First-principles data

Within HSE06, yttrium scandium aluminum nitride (YSc₄AlN₆) (No. 47) is found to have a calculated smallest direct gap of 1.184 eV.

BaCoNiAs2 (I-4m2) was studied in HSE06 (remark: doubtful: it relaxed to a cell whose proportions differ from the given one's by over 8%), where its bulk modulus equals 61 GPa.

Ga₂NSb (No. 26) (at 4 GPa) was studied in r²SCAN, where its longest distance from N to its first shell of neighbours equals 2.052 Å and its change in volume equals -4.014 %.

the Ta-Ga compound Ta₃Ga (No. 223) was studied in r²SCAN, where its volume equals 17.2 Å³/atom.

Within DD-RSH-CAM, BaAg₂SiTeS₂Se (No. 8) is found to have a calculated band gap of 2.10 eV.

the Co-Fe compound CoFe₄ (No. 12) was studied in MS-B86bl, where its net magnetic moment equals 1.17 μB/atom.

Within PBEsol, the Ca-Fe-Al compound CaFe₂Al₃ (No. 123) (on the lattice of CaRu2Al3) (remark: without LO-TO splitting) is found to have a highest zone-center phonon frequency of 347 cm-1.

Within PBEsol, zirconium gallium silicide (ZrGa₂Si) (No. 123) is found to have a volume of 16.4 Å³/atom.